We ran r2SCAN on Co3Dy2Si5 in Ibam and found that its states at the Fermi level is 0.46 per eV per atom. We ran r2SCAN+rVV10 on CsKSiTeS2 in C2/m and found that its mean Bader charge (Cs) is 0.80 e, its mean Bader charge (K) is 0.82 e, its mean Bader charge (Si) is 2.19 e, its mean Bader charge (Te) is -0.95 e and its mean Bader charge (S) is -1.43 e. When LiTl2Rh3F12 in R-3m is calculated with r2SCAN, the electrons per atom (filled shells, F 2p) is 5.6 and the band centre from the valence band top (filled shells, F 2p) is -4.49 eV. We ran r2SCAN on RhNi2Mo in Pmm2 and found that its calculated band gap is 0.00 eV. When Fe2Mn3Ge3O12 garnet is calculated with r2SCAN+U, the mean electron mass is 3.00 electron masses. We ran r2SCAN on UCuSr2S5 in Cmc21 and found that its electrons per atom (filled shells, Cu 3d) is 9.7, its band centre from the valence band top (filled shells, Cu 3d) is -2.07 eV, its electrons per atom (filled shells, U 6d) is 2.7, its electrons per atom (filled shells, U 5f) is 2.8, its band centre from the valence band top (filled shells, U 5f) is -1.53 eV and its electrons per atom (filled shells, S 3p) is 4.8. Experiment gives Y4GeO8 (phase not stated) a density of 5.1 g/cm³. We ran r2SCAN on Y4GeO8 in Pnma and found that its energy above hull is 0.0 meV/atom, its cohesive energy is 6.76 eV/atom and its density is 5.26 g/cm³. We ran r2SCAN+U on PuAcK2O6 in P21/c and found that its field gradient Vzz (K) is -1.03 ×10²¹ V/m², its field gradient's asymmetry (K) is 0.90, its quadrupole coupling size (K) is 1.51 MHz, its highest NQR line (K) is 0.849 MHz, its field gradient Vzz (Ac) is 2.99 ×10²¹ V/m² and its field gradient's asymmetry (Ac) is 0.56. We ran r2SCAN on Fe7La2 in R-3m and found that its magnetisation is 1.29 T and its spin polarisation at Fermi level is -63 %. When NbRh5Si in P4/mmm is calculated with r2SCAN, the resistivity times mean free path along worst axis is 11.5 ×10⁻¹⁶ Ω m². When MoCoO4Cl in P4/nmm is calculated with HSE06, the sizes of the largest moments within atomic spheres (Co) is 3.01 μB and the sizes of the largest moments within atomic spheres (Cl) is 0.21 μB. When Fe3Sr8N8 in C2/m is calculated with r2SCAN, the resistivity times mean free path along worst axis is 205 ×10⁻¹⁶ Ω m².